{"compound": "uncovered (110) face of molybdenum", "system": "Cl atom (bonded to Si) of intact adsorbed SiH2Cl2, coverage 0.89 per nm²", "method": "RPBE ΔSCF on r²SCAN+rVV10 geometries", "remark": "not checked against measurements; at best metastable, as a reacted form is lower", "Cl 2p3/2 binding energy plus the adsorbate-free surface's work function minus the 2p3/2 binding energy of Cl bonded to Si in gaseous SiH2Cl2 [eV]": -2.80}
{"compound": "clean α-Al2O3(0001) slab", "system": "Cl atom (bonded to Ta, and to Al of the surface; one of 3 alike) of intact adsorbed TaCl5, coverage 0.73 per nm²", "method": "HSE06 ΔSCF on r²SCAN+rVV10 geometries", "remark": "not checked against measurements", "Cl 2p3/2 core-level shift relative to Cl bonded to Ta in gas-phase TaCl5 (heavy-atom neighbor at 2.32 Å) [eV]": -0.79}
{"compound": "uncovered (111) face of iridium", "system": "Cl atom (bonded to 3 Ir of the surface) of the adsorbed product of the step TaCl5 → TaCl4* + Cl*, coverage 0.98 per nm²", "method": "RPBE ΔSCF on r²SCAN+rVV10 geometries", "remark": "not checked against measurements; the product may have lower forms", "Cl 2p3/2 BE shift (adsorbate-free surface's work function added, ref. average of the inequivalent Ta-bonded Cl atoms in TaCl5 gas) [eV]": -1.70}
{"compound": "hydroxylated monoclinic HfO2(-111), with 2.3 terminal OH and 2.3 bridging OH per nm²", "system": "Cl atom (in Cl3Hf; bonded to Hf, and to Hf of the surface; one of 2 alike) of reacted HfCl4 (split into Cl3Hf (on Hf and O) and Cl (on Hf)), coverage 0.76 per nm²", "method": "PBEsol ΔSCF on r²SCAN+rVV10 geometries", "remark": "not checked against measurements; other products may be lower", "ΔBE(Cl 2p3/2) vs. Cl bonded to Hf in HfCl4(g) [eV]": -2.30}
{"compound": "a-SiO2 (4.1 Si-CH3/nm²)", "system": "Cl atom (in Cl3Hf; bonded to Hf; one of 3 alike) of reacted HfCl4 (split into Cl3Hf (on O) and Cl (on Si)), coverage 0.69 per nm²", "method": "r²SCAN ΔSCF on r²SCAN+rVV10 geometries", "remark": "not checked against measurements; one small patch, and a learned potential made the glass; other products may be lower", "ΔBE(Cl 2p3/2) vs. Cl bonded to Hf in HfCl4(g) [eV]": -1.41, "Cl 2p3/2 initial-state shift vs. Hf-bound Cl in HfCl4(g) [eV]": -0.76, "core-hole screening part of the Cl 2p3/2 CLS relative to Cl bonded to Hf in an isolated HfCl4 molecule [eV]": -0.65}
{"compound": "bare Cu(111)", "system": "Cl atom (bonded to Zn, and to Cu of the surface; one of 2 alike) of intact adsorbed ZnCl2, coverage 1.14 per nm²", "method": "RPBE ΔSCF on r²SCAN+rVV10 geometries", "remark": "not checked against measurements; at best metastable, as a reacted form is lower", "Cl 2p3/2 binding energy plus the adsorbate-free surface's work function minus the 2p3/2 binding energy of Cl bonded to Zn in gaseous ZnCl2 [eV]": -3.38}
{"compound": "(0001) face of ruthenium with 25% of its hcp hollows filled by oxygen in a 2×2 superstructure", "system": "Cl atom (bonded to 3 Ru of the surface) of reacted MoCl5 (split into Cl4Mo (on Ru) and Cl (on Ru)), coverage 0.99 per nm²", "method": "RPBE ΔSCF on r²SCAN+rVV10 geometries", "remark": "not checked against measurements; other products may be lower", "Cl 2p3/2 binding energy plus the adsorbate-free surface's work function minus the 2p3/2 binding energy of Cl bonded to H in gaseous HCl [eV]": -3.92}
{"compound": "amorphous Si3N4 surface with 4.3 NH2 and 4.3 NH groups per nm²", "system": "Cl atom (bonded to Si) of intact adsorbed SiH2Cl2, coverage 0.86 per nm²", "method": "HSE06 ΔSCF on r²SCAN+rVV10 geometries", "remark": "not checked against measurements; one small patch, and a learned potential made the glass; the surface is metastable, as it has a lower form", "ΔBE(Cl 2p3/2) vs. Cl bonded to Si in SiH2Cl2(g) [eV]": -2.70}
{"compound": "adsorbate-free Si(100) with buckled Si-Si dimers in a p(2×2) arrangement", "system": "Cl atom (bonded to Si; Cl-Si 2.26 Å) of intact adsorbed Si2Cl6, coverage 0.85 per nm²", "method": "PBEsol ΔSCF on r²SCAN+rVV10 geometries", "remark": "not checked against measurements; at best metastable, as a reacted form is lower", "ΔBE(Cl 2p3/2) vs. Cl bonded to Si in Si2Cl6(g) [eV]": -3.30}